Simulation summary

compound  space group  method  remark  volume [Å³ per atom]
tetragonal CaAg2SnSe4  I-4  DFT (PBEsol)  -  29
rhombohedral Mg3ZnS4  R-3m  DFT (r2SCAN)  -  17
Ga3AlAs2Bi2  P3m1  DFT (r2SCAN)  -  27
tetragonal Ag3Co  I4/mmm  DFT (r2SCAN)  not the ground state  16